[RPBE//r2SCAN+rVV10] Si0.5Ge0.5(100)-(2×1):H surface (one H per dimer atom), reaction Si-H* + Sn(NMe2)4 → Si-Sn(NMe2)3* + HNMe2 (ligand exchange on a hydrogen-ended surface), lateral cell area of 1.22 nm² (remark: not checked against measurements; includes a rearrangement after desorption; one random arrangement of the alloy): desorption energy of the gaseous product = -1.10 eV
[rev-vdW-DF2] AlH(CH3)2Cl_ads → Al(CH3)2Cl_ads + H_ads on aluminum-terminated NiAl(100) (remark: this method puts whole depositions too far uphill; a bond is so stretched that an adsorbate may be little more than its pieces): reaction energy (each species adsorbed separately) = -0.09 eV
[PBEsol on r2SCAN geometries] VN in #187, K diffusion via vacancies, substituting for V, as a complex with a vacant V site (remark: the same calculation in r2SCAN missed its lab check; a structure wasn't relaxed in its final electronic state): activation energy of diffusion at a fixed vacancy concentration = 1.90 eV
[r2SCAN+rVV10] bare (110)-oriented tungsten surface, C atom (in CH2; bonded to 2 H, and to 3 W of the surface) of the adsorbed product of the step Me* → CH2* + H* (earlier: Me is adsorbed alone), coverage = 0.88/nm2 (remark: the product may have lower forms): shortest bond length C-H = 1.10 Å, longest bond length C-H = 1.16 Å, shortest bond length C-W (to the surface) = 2.17 Å, longest bond length C-W (to the surface) = 2.35 Å, height above the adsorbate-free surface's top heavy atom = 1.5 Å
[r2SCAN on HSE06 geometries] hexagonal BN, Mg_{B}-C_{B} complex, at the measured lattice, charge +1, spin 1/2, about C1 symmetry, nucleus: B with 3 N at 1.43 to 1.46 Å, 1.43 Å from the atom with the most spin: quadrupole coupling eQVzz/h of ¹¹B = 3.65 MHz, net spin on the atom (in its Voronoi cell) = 0.005 electrons
[transition-state theory on r2SCAN+rVV10] clean GaAs(110), reaction Al(CH3)3(g) → Al(CH3)2* + CH3* (dissociative adsorption; Al(CH3)2 goes to the Ga atom and CH3 to the As atom) at two top atoms that face each other across a trough (bare Ga and bare As), 1.35 nm² cell (remark: this method missed its lab check on barriers): log10 of the rate constant of crossing the barrier in s⁻¹ (from the adsorbed state, 400 °C) = -3.6, log10 of the rate constant of crossing the barrier in s⁻¹ (from the adsorbed state, 550 °C) = -0.5, log10 of the rate constant of crossing the barrier in s⁻¹ (from the adsorbed state, 700 °C) = 1.7
[PBEsol on rescaled r2SCAN geometries] PtAl2 in #225, freestanding (100) thin film (t = 1.67 nm), thickness 11 atomic layers, two Al-terminated surfaces, T = 300 K, I ∥ [001] (remark: not checked against measurements): ballistic conductance per width (Fermi level shifted by -0.2 eV) = 17.3 G₀/nm, ballistic conductance per width (Fermi level shifted by -0.1 eV) = 17.0 G₀/nm, ballistic conductance per width (Fermi level shifted by +0.1 eV) = 16.9 G₀/nm, ballistic conductance per width (Fermi level shifted by +0.2 eV) = 17.1 G₀/nm
[r2SCAN ΔSCF] amorphous In-Zn-O with In:Zn = 1:5, O atom (of a hydroxyl; neighbours Zn at 2.01 Å (which has 4 O), Zn at 2.14 Å (4 O), In at 2.49 Å (6 O); H at 0.976 Å; 0.98 Å from the defect) at interstitial H (charge +1; as a hydroxyl; nearest metals Zn at 2.4 Å, Zn at 2.4 Å, Zn at 2.6 Å, Zn at 2.6 Å and In at 2.7 Å) (remark: a learned potential made the glass; without the cell's charged background, about 0.2 eV higher per unit of positive charge): core-level O 1s binding-energy shift (relative to its element's mean in the defect-free film) = 1.88 eV
[transition-state theory on HSE06-D3(BJ)//r2SCAN+rVV10] otherwise clean In0.5Ga0.5As(110) surface, reaction H* + H* → H2(g) (recombinative desorption) at two bonded surface atoms (Ga-H and As-H), lateral cell area of 1.46 nm² (remark: r2SCAN+rVV10 missed its lab check on barriers; a higher saddle may lie on the way; one random arrangement of the alloy): log10 of the rate constant of crossing the barrier in s⁻¹ (400 °C) = 3.2, log10 of the rate constant of crossing the barrier in s⁻¹ (550 °C) = 5.0, log10 of the rate constant of crossing the barrier in s⁻¹ (700 °C) = 6.3
[RPBE//rev-vdW-DF2] the reaction CHCHCHC* → CCHCHC* + H* on Ir(100) (remark: not checked against measurements): reaction energy (each species adsorbed separately) = -0.16 eV
[HSE06 ΔSCF] non-crystalline ZrO2 layer over a non-crystalline Al2O3 underlayer, O atom (bonded to 3 Al at 1.72 to 1.88 Å; 1.8 Å from the defect's centre; 3.2 Å into the amorphous Al2O3 from the interface) at an O vacancy (charge +2; 2.0 Å into the amorphous Al2O3 from the interface) in a stack (remark: atoms' shifts narrowly missed their lab check; one small model of the interface; includes a wider rearrangement of the stack): core-level O 1s binding-energy shift (relative to the same atom without the defect) = 0.96 eV
[r2SCAN+rVV10] near-interface H interstitial in the h-BN/ML MoS2 heterostructure, 3.6 Å into the h-BN from interface 2, bonded to 1 N at charge +1, bonded to 2 B at charge -1, Fermi level at the VBM of monolayer MoS2, against H2 molecules (remark: one site in one model; includes a wider rearrangement of the stack; not converged with the cell's size; not checked against measurements): formation energy (charge -1) = 4.10 eV